{"compound": "Mg2TlSbO6", "space_group": "R3, no. 146", "system": "wavelength: 266, thickness: 1000, diameter: 30, bias: 2, gap: HSE06, bands: semilocal", "method": "a photodiode's simulation (drift-diffusion, with HSE06's gap and AMSET on r2SCAN's bands)", "photodiode 3 dB bandwidth [GHz]": 15.99, "photodiode quantum efficiency (QE) at 266 nm [%]": 100, "bandwidth-efficiency product [GHz]": 15.99, "J_sat [A/cm²]": 1886.5}
{"compound": "ZnNa2K2As2", "space_group": "R-3m, no. 166", "method": "a photodiode's simulation (drift-diffusion, with HSE06's gap and AMSET on r2SCAN's bands)", "photodiode 3 dB bandwidth [GHz]": 1.33, "bandwidth-efficiency product [GHz]": 0.95, "J_sat [A/cm²]": 261.8, "photodiode quantum efficiency (QE) at 630 nm [%]": 71}
{"compound": "SbAsSe3", "space_group": "P21/c, no. 14", "system": "wavelength: 430, thickness: 500, diameter: 20, bias: 1.2, gap: HSE06, bands: semilocal", "method": "a photodiode's simulation (drift-diffusion, with HSE06's gap and AMSET on r2SCAN's bands)", "photodiode 3 dB bandwidth [GHz]": 14.21, "photodiode quantum efficiency (QE) at 430 nm [%]": 100, "bandwidth-efficiency product [GHz]": 14.21, "J_sat [A/cm²]": 2088.2}
{"compound": "CaBiO3", "space_group": "R3", "system": "wavelength: 430, thickness: 400, diameter: 20, bias: 0.8, gap: HSE06, bands: semilocal", "method": "a photodiode's simulation (drift-diffusion, with HSE06's gap and AMSET on r2SCAN's bands)", "photodiode 3 dB bandwidth [GHz]": 11.34, "photodiode quantum efficiency (QE) at 430 nm [%]": 98, "bandwidth-efficiency product [GHz]": 11.11, "J_sat [A/cm²]": 3287.1}
{"compound": "CaSiTeO6", "space_group": "P312, no. 149", "system": "wavelength: 193, thickness: 2000, diameter: 80, bias: 5, gap: HSE06, bands: semilocal", "method": "a photodiode's simulation (drift-diffusion, with HSE06's gap and AMSET on r2SCAN's bands)", "photodiode 3 dB bandwidth [GHz]": 4.21, "photodiode quantum efficiency (QE) at 193 nm [%]": 100, "bandwidth-efficiency product [GHz]": 4.21, "J_sat [A/cm²]": 320.6}
{"compound": "Sr3Sn2O7", "space_group": "Cmc21", "system": "wavelength: 193, thickness: 2000, diameter: 80, bias: 5, gap: G0W0, bands: semilocal", "method": "a photodiode's simulation (drift-diffusion, with G0W0's gap and AMSET on r2SCAN's bands)", "photodiode 3 dB bandwidth [GHz]": 3.96, "photodiode quantum efficiency (QE) at 193 nm [%]": 100, "bandwidth-efficiency product [GHz]": 3.96, "J_sat [A/cm²]": 478.0}
{"compound": "Li2Cd(CN2)2", "space_group": "P-3m1", "system": "wavelength: 277, thickness: 2000, diameter: 50, bias: 3, gap: HSE06, bands: semilocal", "method": "a photodiode's simulation (drift-diffusion, with HSE06's gap and AMSET on r2SCAN's bands)", "photodiode 3 dB bandwidth [GHz]": 0.77, "photodiode quantum efficiency (QE) at 277 nm [%]": 13, "bandwidth-efficiency product [GHz]": 0.10, "J_sat [A/cm²]": 141.8}
{"compound": "HgCdC2O6", "space_group": "R-3, no. 148", "system": "wavelength: 248, thickness: 2000, diameter: 50, bias: 3, gap: HSE06, bands: semilocal", "method": "a photodiode's simulation (drift-diffusion, with HSE06's gap and AMSET on r2SCAN's bands)", "photodiode 3 dB bandwidth [GHz]": 0.56, "photodiode quantum efficiency (QE) at 248 nm [%]": 100, "bandwidth-efficiency product [GHz]": 0.56, "J_sat [A/cm²]": 46.7}
{"compound": "ZrGe2N4", "space_group": "R-3m, no. 166", "system": "wavelength: 355, thickness: 2000, diameter: 50, bias: 3, gap: HSE06, bands: semilocal", "method": "a photodiode's simulation (drift-diffusion, with HSE06's gap and AMSET on r2SCAN's bands)", "photodiode 3 dB bandwidth [GHz]": 8.59, "photodiode quantum efficiency (QE) at 355 nm [%]": 99, "bandwidth-efficiency product [GHz]": 8.54, "J_sat [A/cm²]": 1364.6}
{"compound": "Ga2GeSbAs", "space_group": "Imm2, no. 44", "system": "wavelength: 850, thickness: 800, diameter: 10, bias: 2.8, gap: HSE06, bands: hse06", "method": "a photodiode's simulation (drift-diffusion, with HSE06's gap and carriers and r2SCAN+rVV10's spectrum)", "photodiode 3 dB bandwidth [GHz]": 85.98, "photodiode quantum efficiency (QE) at 850 nm [%]": 96, "bandwidth-efficiency product [GHz]": 82.47, "J_sat [A/cm²]": 27822.8}
{"compound": "AlGaHgGeAs4", "space_group": "I-4, no. 82", "system": "wavelength: 940, thickness: 600, diameter: 5, bias: 1.2, gap: HSE06, bands: hse06", "method": "a photodiode's simulation (drift-diffusion, with HSE06's gap and carriers and r2SCAN's spectrum)", "photodiode 3 dB bandwidth [GHz]": 70.09, "photodiode quantum efficiency (QE) at 940 nm [%]": 83, "bandwidth-efficiency product [GHz]": 58.50, "J_sat [A/cm²]": 26119.1}
{"compound": "MgSnN2", "space_group": "Cmmm", "system": "wavelength: 470, thickness: 500, diameter: 20, bias: 1.2, gap: HSE06, bands: semilocal", "method": "a photodiode's simulation (drift-diffusion, with HSE06's gap and AMSET on r2SCAN's bands)", "photodiode 3 dB bandwidth [GHz]": 46.86, "photodiode quantum efficiency (QE) at 470 nm [%]": 97, "bandwidth-efficiency product [GHz]": 45.37, "J_sat [A/cm²]": 9062.3}
{"compound": "rhombohedral GeSe", "system": "wavelength: 940, thickness: 800, diameter: 10, bias: 2.8, gap: HSE06, bands: hse06", "method": "a photodiode's simulation (drift-diffusion, with HSE06's gap and carriers and r2SCAN+rVV10's spectrum)", "photodiode 3 dB bandwidth [GHz]": 25.92, "photodiode quantum efficiency (QE) at 940 nm [%]": 100, "bandwidth-efficiency product [GHz]": 25.92, "J_sat [A/cm²]": 13067.0}
{"compound": "YN", "space_group": "F-43m", "system": "wavelength: 266, thickness: 1000, diameter: 30, bias: 2, gap: HSE06, bands: semilocal", "method": "a photodiode's simulation (drift-diffusion, with HSE06's gap and AMSET on r2SCAN's bands)", "photodiode 3 dB bandwidth [GHz]": 8.69, "photodiode quantum efficiency (QE) at 266 nm [%]": 100, "bandwidth-efficiency product [GHz]": 8.69, "J_sat [A/cm²]": 844.6}
{"compound": "perovskite SrHfS3", "space_group": "Pnma", "system": "wavelength: 355, thickness: 2000, diameter: 80, bias: 5, gap: HSE06, bands: semilocal", "method": "a photodiode's simulation (drift-diffusion, with HSE06's gap and AMSET on r2SCAN's bands)", "photodiode 3 dB bandwidth [GHz]": 1.85, "photodiode quantum efficiency (QE) at 355 nm [%]": 100, "bandwidth-efficiency product [GHz]": 1.85, "J_sat [A/cm²]": 344.9}
{"compound": "AgAsO3", "space_group": "R-3, no. 148", "system": "wavelength: 355, thickness: 2000, diameter: 80, bias: 5, gap: HSE06, bands: semilocal", "method": "a photodiode's simulation (drift-diffusion, with HSE06's gap and AMSET on r2SCAN's bands)", "photodiode 3 dB bandwidth [GHz]": 3.48, "photodiode quantum efficiency (QE) at 355 nm [%]": 99, "bandwidth-efficiency product [GHz]": 3.45, "J_sat [A/cm²]": 298.9}
{"compound": "GaCsSb2", "space_group": "Pna21, no. 33", "system": "wavelength: 670, thickness: 2000, diameter: 20, bias: 3, gap: HSE06, bands: semilocal", "method": "a photodiode's simulation (drift-diffusion, with HSE06's gap and AMSET on r2SCAN's bands)", "remark": "for evenly absorbed light, since the calculation absorbs none", "photodiode 3 dB bandwidth [GHz]": 1.04, "J_sat [A/cm²]": 185.0}
{"compound": "K2UO4", "space_group": "I4/mmm", "method": "a photodiode's simulation (drift-diffusion, with HSE06's gap and AMSET on r2SCAN's bands)", "photodiode 3 dB bandwidth [GHz]": 0.25, "bandwidth-efficiency product [GHz]": 0.25, "J_sat [A/cm²]": 17.7, "photodiode quantum efficiency (QE) at 248 nm [%]": 100}
{"compound": "InSiSe3", "space_group": "P-31m, no. 162", "system": "wavelength: 470, thickness: 400, diameter: 20, bias: 0.8, gap: HSE06, bands: semilocal, shift: -0.28", "method": "a photodiode's simulation (drift-diffusion from r2SCAN+rVV10 and HSE06, with an input set by hand)", "remark": "with an input set by hand", "photodiode 3 dB bandwidth [GHz]": 22.64, "photodiode quantum efficiency (QE) at 470 nm [%]": 99, "bandwidth-efficiency product [GHz]": 22.41, "J_sat [A/cm²]": 4671.8}
{"compound": "In2Zn4LiNaTe8", "space_group": "P-4, no. 81", "method": "a photodiode's simulation (drift-diffusion, with HSE06's gap and AMSET on r2SCAN's bands)", "photodiode 3 dB bandwidth [GHz]": 36.21, "bandwidth-efficiency product [GHz]": 36.18, "J_sat [A/cm²]": 5519.4, "photodiode quantum efficiency (QE) at 470 nm [%]": 100}
{"compound": "CdSiO3", "space_group": "I41/a, no. 88", "system": "wavelength: 248, thickness: 2000, diameter: 80, bias: 5, gap: HSE06, bands: semilocal", "method": "a photodiode's simulation (drift-diffusion, with HSE06's gap and AMSET on r2SCAN's bands)", "photodiode 3 dB bandwidth [GHz]": 0.81, "photodiode quantum efficiency (QE) at 248 nm [%]": 71, "bandwidth-efficiency product [GHz]": 0.57, "J_sat [A/cm²]": 279.0}